First-principles data

RPBE gives the (101) surface of FeCoAs2 (Pmn21) an adsorption energy of H by RPBE of -0.16 eV, an adsorption energy of S by RPBE of -0.58 eV and an adsorption energy of H less that of S by RPBE of 0.42 eV.

RPBE predicts that the (0001) facet of ScRh₄Tl₄ intermetallic (R3̄m, no. 166) has an adsorption energy of H by RPBE of 0.02 eV, an adsorption energy of CH3 by RPBE of 1.30 eV and an adsorption energy of H less that of CH3 by RPBE of -1.28 eV.

RPBE predicts that the (001) facet of Eu₂Co₂SiN (Immm, no. 71) has an adsorption energy of H by RPBE of -0.45 eV, an adsorption energy of N by RPBE of 0.24 eV and an adsorption energy of H less that of N by RPBE of -0.69 eV.

RPBE predicts that the (101̄) facet of tantalum molybdenum sulfide TaMo₃S₆ (Pm, no. 6) has an adsorption energy of H by RPBE of 0.29 eV, an adsorption energy of S by RPBE of 0.43 eV and an adsorption energy of H less that of S by RPBE of -0.14 eV.

RPBE gives the (001) surface of NiSbAs (Pbca) an adsorption energy of H by RPBE of 0.41 eV.

RPBE predicts that the (116) surface of TiAl2 (I41/amd) has an adsorption energy of H by RPBE of -0.64 eV, an adsorption energy of N by RPBE of -1.67 eV and an adsorption energy of H less that of N by RPBE of 1.03 eV.

RPBE gives the (110) surface of half-Heusler MgCuBi (F-43m) an adsorption energy of H by RPBE of -0.05 eV.

RPBE predicts that the (211) facet of magnesium nickel phosphide MgNi₄P₂ (P4₂/mnm, no. 136) has an adsorption energy of H by RPBE of -0.44 eV, an adsorption energy of CH3 by RPBE of 0.42 eV and an adsorption energy of H less that of CH3 by RPBE of -0.86 eV.